Bi4Ba4Se11 (space group Pnnm, No. 58) by r2SCAN+rVV10 → volume 31.1 A^3/atom
alpha-Fe2O3 by r²SCAN → ρ 5.32 g/cc, signed distance to the hull of all other phases (positive above) -80 meV per atom, cohesive energy of the solid 5.26 eV per atom [lab value: density 5.2 g/cm³ (hematite, 298 K), cohesive energy 5.04 eV per atom (heats of formation)]
RuScGe2 (space group Pbam, No. 55) by r²SCAN → elongation of the crystal's equilibrium form 1.15, flatness of the equilibrium crystal shape 1.002, percentage area of the main crystallographic form in the equilibrium habit 30 %, area-averaged γ of the equilibrium crystal shape (ECS) 1.46 J/m², nanoparticle formation energy (size 5 nm) -0.497 eV per atom, ECS sphericity 0.93
pyrochlore In2Mn2O7(211) surface by the study of adsorption in HSE06+D4 (starting from r2SCAN's structures) → adsorption energy E_ads of H2O calculated using HSE06 with the D4 dispersion correction -1.41 eV
YCa8 (space group I4/mmm, No. 139) by r2SCAN+rVV10 → ρ 1.83 g/cc, signed distance to the hull of all other phases (positive above) 53 meV per atom, cohesive energy of the solid 2.40 eV per atom, electronic density of states at the Fermi level N(E_F) 1.16 per eV per atom
high quartz (SiO2) by r²SCAN → ρ 2.44 g/cc, signed distance to the hull of all other phases (positive above) 10 meV per atom, cohesive energy of the solid 6.46 eV per atom [lab value: density 2533 kg/m³ (β-quartz, high-temperature phase), cohesive energy 1859 kJ/mol, or 6.422 eV per atom (β-quartz, 873 K, enthalpy of atomisation from thermochemical data)]
ordered Ag2Sn0.125Ge0.875O3 (space group P1, No. 1) by HSE06 → calculated electronic band gap 1.40 eV
TiTa3Nb2 (space group Cmmm), (131) surface by PBEsol → γ_surf 2.36 J/m²